Computed values

Sr2MnReO6 (Fm-3m) by PBEsol (remark: doubtful) => E_f -2.29 eV/atom
ordered SnMgTe0.75Se1.25 (Cmm2, orthorhombic) by rev-vdW-DF2 => E_f -0.66 eV/atom
ordered Ge0.5Sn0.5Se0.75Te0.25 (Amm2, orthorhombic) by HSE06 (remark: doubtful: it includes the strain energy of another functional's geometry) => E_f -0.19 eV/atom
Mn2AlGaGe2 (Imma), spins ferromagnetic by AM05 (remark: doubtful: it includes the strain energy of another functional's geometry) => E_f -0.19 eV/atom
Sr2AuZn (P2_1/m, monoclinic) by PET-OMat-S (machine-learned potential) => E_f -0.52 eV/atom
Ni3Nb2S8 (P-3m1, trigonal) by r2SCAN+D3(BJ) (remark: not the ground state) => E_f -0.76 eV/atom
RhAgPtAl5 (P3m1, trigonal) by MS-PBEl => E_f -0.58 eV/atom
C13H17Cl2N5O2Pt (P-1, triclinic) by rVV10 => E_f -0.24 eV/atom
Fe5Ni6Al (Immm, orthorhombic) by TM (remark: doubtful: it includes the strain energy of another functional's geometry) => E_f -0.15 eV/atom
In2AlSe4 (I-4) by PET-MAD-S 1.6 (machine-learned potential) => E_f -0.69 eV/atom
Cu2ZnPbS4 (P-42m, tetragonal) by PBEsol => E_f -0.38 eV/atom
NbFeAs (P-62m) by HSE06 (remark: not the ground state; doubtful: it includes the strain energy of another functional's geometry) => E_f -0.32 eV/atom
MgHg2ZnSe4 (R3m) by SCAN+rVV10 => E_f -0.61 eV/atom
Ag2POF5 (Imm2, orthorhombic) by AM05 => E_f -1.66 eV/atom
ZnSn2Se3 (I4/mmm, tetragonal) by PET-OMat-S (machine-learned potential) => E_f -0.39 eV/atom
Sr4Hg3Ga (Pmm2, orthorhombic) by PBEsol => E_f -0.50 eV/atom